Computed values

Within r²SCAN+rVV10, triclinic C13H18N2O7 (P1) is found to have a computed smallest direct gap of 4.02 eV.